{"formula": "CuV3O8", "sg": "P-1", "xc": "r²SCAN", "energy of formation [eV per atom]": -2.2}
{"formula": "Fe₃Co", "sg": "P4/mmm", "xc": "r²SCAN", "energy of formation [eV per atom]": -0.1}
{"formula": "KAsS2", "sg": "R-3", "xc": "r2SCAN+rVV10", "energy of formation [eV per atom]": -0.7}
{"formula": "Nb₆C₅O₂", "sg": "R-3m", "xc": "r²SCAN", "energy of formation [eV per atom]": -1.1}
{"formula": "CaSnTe₂", "sg": "P4/nmm", "xc": "r2SCAN+rVV10", "energy of formation [eV per atom]": -1.1}
{"formula": "AlSiCN", "sg": "Pmn2₁", "xc": "r²SCAN", "energy of formation [eV per atom]": -0.9}
{"formula": "TcAl₂", "sg": "P6₂22", "xc": "r²SCAN", "energy of formation [eV per atom]": -0.5}
{"formula": "Be₂GeSiN₄", "sg": "P-4m2", "xc": "HSE", "energy of formation [eV per atom]": -1.0}